Calculated properties

According to r²SCAN+rVV10, the reaction WF5* + H2 → WHF4* + HF on copper native-oxide model Cu2O(100) (5.6 bridging OH nm⁻²) with the O-WF5* formed by O-H* + WF6 → O-WF5* + HF (slab cell with a surface area of 1.43 nm²) has a W–H bond length of the newly formed bond in the product of 1.70 Å. At the r²SCAN+rVV10 level, the reaction WCl4* + H2 → WHCl3* + HCl on SiOCH-like methylated a-SiO2 (2.8 Si-CH3/nm², 1.4 OH/nm²) after WCl5 has reacted with surface O-H to give surface O-WCl4 and release HCl (slab cell with a surface area of 1.45 nm²) (remark: one patch of a glass that a learned potential made; the reference surface relaxed to a lower form; the slab may have a lower form) shows a W–H bond length of the newly formed bond in the product of 1.68 Å.